DFT results

Calculations on a manganese-for-tin substitution in copper zinc tin sulfide (Cu₂ZnSnS₄) (space group I4̄2m, No. 121) (1 in every 4 substituted) with r2SCAN yield an a of 5.394 Å, a lattice constant c of 10.74 Å, an avg. dopant–NN distance (4 neighbors) of 2.331 Å and a volume change per atom of -1.428 %.